Simulation summary

monoclinic HfO2, scandium incorporated on the hafnium sublattice next to titanium incorporated on the hafnium sublattice, charge 0, spin 1/2, about C1 symmetry, nucleus: Hf with 7 O at 2.03 to 2.22 Å, 2.15 Å from the atom with the most spin / DFT-HSE06 (remark: a lower, rearranged state exists) / net spin on the atom (in its Voronoi cell): -0.012 electrons / net s spin on the atom (in its PAW sphere): -0.001 electrons / net p spin on the atom (in its PAW sphere): -0.001 electrons / net d spin on the atom (in its PAW sphere): -0.012 electrons
4H-SiC in P63mc, no. 186, fluorine incorporated on the carbon sublattice next to magnesium incorporated on the silicon sublattice, 4H polytype, charge 0, spin 1/2, on the hexagonal site of C and the quasi-cubic site of Si, about C1 symmetry, nucleus: Si with 3 C at 1.85 to 1.86 Å, with the most spin / DD-PBE0 on HSE06 geometries (remark: this charge is never the stable one) / net spin on the atom (in its Voronoi cell): 0.427 electrons